{"formula": "cesium potassium lanthanum telluride (Cs2KLa3Te6)", "sg": "C2/m", "xc": "r²SCAN+D3(BJ)", "hole effective mass mh* harmonically averaged over directions [mₑ]": 0.522}
{"formula": "Bi2YLaO4Se2", "sg": "Amm2", "xc": "DFT (PBEsol)", "hole effective mass mh* harmonically averaged over directions [mₑ]": 0.654, "VRH shear modulus G [GPa]": 35.03, "polycrystalline Young's modulus (Hill) [GPa]": 91.87, "highest Γ-point phonon frequency of the simulation cell [cm-1]": 540.6, "energy of mixing ΔE_mix (reference states: LaBiO2Se and YBiO2Se, both in space group I4mm) [meV atom⁻¹]": 2.235, "Hill-averaged Poisson ratio": 0.311}
{"formula": "magnesium zirconium oxide (Mg2ZrO4)", "sg": "Pbam", "xc": "DFT (PBEsol)", "hole effective mass mh* harmonically averaged over directions [mₑ]": 0.894, "VRH shear modulus G [GPa]": 77.49, "polycrystalline Young's modulus (Hill) [GPa]": 196.5, "Hill-averaged Poisson ratio": 0.268, "polycrystalline longitudinal sound velocity [km/s]": 7.593}
{"formula": "Pb5STe4", "sg": "R3m", "xc": "PBEsol+U", "hole effective mass mh* harmonically averaged over directions [mₑ]": 0.782}
{"formula": "cesium tantalum oxide (CsTaO3)", "sg": "R-3", "xc": "DFT (r2SCAN)", "remark": "doubtful", "hole effective mass mh* harmonically averaged over directions [mₑ]": 4.354}
{"formula": "Zr2HfS3Se3", "sg": "P3m1", "xc": "r²SCAN+D3(BJ)", "hole effective mass mh* harmonically averaged over directions [mₑ]": 0.327}
{"formula": "HgNaPS4", "sg": "I-4", "xc": "DFT-LDA", "hole effective mass mh* harmonically averaged over directions [mₑ]": 1.286}
{"formula": "HgPb3STe3", "sg": "Amm2", "xc": "DFT (PBEsol)", "hole effective mass mh* harmonically averaged over directions [mₑ]": 0.120, "VRH shear modulus G [GPa]": 17.33, "polycrystalline Young's modulus (Hill) [GPa]": 44.15, "Hill-averaged Poisson ratio": 0.274, "polycrystalline longitudinal sound velocity [km/s]": 2.616}
{"formula": "ordered Fr3SeI0.5Br0.5", "sg": "P-6m2", "xc": "hybrid DFT (HSE06)", "remark": "doubtful", "hole effective mass mh* harmonically averaged over directions [mₑ]": 3.797}
{"formula": "CsNa2Sb", "sg": "R-3m", "xc": "DFT (PBEsol)", "hole effective mass mh* harmonically averaged over directions [mₑ]": 0.206, "VRH shear modulus G [GPa]": 9.10, "polycrystalline Young's modulus (Hill) [GPa]": 21.31, "second-order elastic constant C11 [GPa]": 42.18, "second-order elastic constant C12 [GPa]": 9.82}
{"formula": "bismuth tungsten oxide (Bi6WO12)", "sg": "R-3", "xc": "HLE17", "hole effective mass mh* harmonically averaged over directions [mₑ]": 1.214}
{"formula": "CdAg2SiS4", "sg": "I-42m", "xc": "DFT (r2SCAN)", "remark": "doubtful: two programs disagree under PBEsol", "hole effective mass mh* harmonically averaged over directions [mₑ]": 0.972}